Task: estimate the HISS result for a near-interfacial O_i defect in the SiO2-on-4H-SiC(11-20) structure (1.1 Å into the 4H-SiC from interface 2, bonded to 2 Si at charge 0, bonded to 2 Si at charge -2) (remark: one site in one model; shallow levels aren't counted; its rebonding leaves an atom further out short of a bond; the defect moves or rebonds away from this site; its depth differs with its charge).
Answer: stable charge with the Fermi level at the VBM of 4H-SiC 0.00 e and stable charge with the Fermi level at the CBM of 4H-SiC -2 e

Task: estimate the TASK result for an O vacancy with added H near the interface of Al2O3 on 4H-SiC(0001) (0.8 Å into the amorphous Al2O3 from interface 1, the Si face, (0001), of 4H-SiC against Al2O3) (remark: one site in one model; shallow levels aren't counted; includes a wider rearrangement of the stack).
Answer: stable charge with the Fermi level at the VBM of 4H-SiC 1 e and stable charge with the Fermi level at the CBM of 4H-SiC -1 e